Simulation summary

| Formula | Symmetry | System | Theory | Volume per atom [Å³/atom] |
|---|---|---|---|---|
| kesterite CdCu2GeSe4 | I-4 | - | HSE | 23 |
| AgMnTiSe4 | Imma | - | MACE-MPA-0 (machine-learned potential) | 23 |
| MgZn2O3 | P-3m1 | +1.6% biaxial strain in the (0001) plane | GGA-PBEsol | 10 |
| ordered Ge2.5Si1.5C3 | Cm | - | PET-OMat-S (machine-learned potential) | 13 |
| Sb2As2Te3 | Pm | - | rev-vdW-DF2 | 29 |
| IrMo3Ta4 | Pmmm | - | r2SCAN+SOC | 16 |
| GeTe2 | I4/mcm | - | HSE | 28 |
| Ni4LaMg | F-43m | ε_biax = +1.5% in the (001) plane | r²SCAN | 15 |